Q: What does PBEsol on HSE06 geometries give for an O vacancy (charge +1; spin moment 1 μB; 4.6 Å into the amorphous SiO2 from the interface; nearest its centre are Si at 2.1 Å, O at 2.7 Å and O at 2.8 Å) in a stack of 4H-SiC(1-100) with an overlayer of SiO2 (remark: atoms' shifts narrowly missed their lab check; one small model of the interface; atoms move off their sites)?
A: The initial-state shift in the 2p binding energy of one silicon atom caused by the defect centered 3.8 Å away is 0.05 eV, the initial-state shift in the 1s binding energy of one oxygen atom caused by the defect centered 3.8 Å away is 0.68 eV, the initial-state contribution to the defect-induced O 1s binding-energy shift ΔEB of an individual atom 3.9 Å from the defect center (algebraically lower of 2 distinct shifts at that distance) is 0.27 eV, the defect-induced initial-state O 1s binding-energy shift for one atom 3.9 Å from the defect center (higher-valued of 2 site types at that distance) is 0.65 eV and the initial-state shift in the 2p binding energy of one silicon atom caused by the defect centered 3.9 Å away is 0.94 eV.

Task: estimate the PBEsol on HSE06 geometries result for a Si vacancy with added 3 H (charge -1; 3.2 Å into the Si0.75Ge0.25 from the Si0.75Ge0.25/SiO2 interface at the channel's upper face; nearest its centre are H at 1.0 Å, H at 1.1 Å and H at 1.2 Å) in a stack of HfO2/SiO2/Si0.75Ge0.25(001) (channel strained to Si) (remark: atoms' shifts narrowly missed their lab check; one small model of the interface; the alloy is an ordered stand-in).
Answer: initial-state shift in the 2p binding energy of one silicon atom caused by the defect centered 4.6 Å away -0.23 eV, initial-state shift in the 2p binding energy of one silicon atom caused by the defect centered 4.7 Å away -0.21 eV, initial-state shift in the 1s binding energy of one oxygen atom caused by the defect centered 4.8 Å away -0.19 eV and initial-state shift in the 1s binding energy of one oxygen atom caused by the defect centered 5.0 Å away -0.23 eV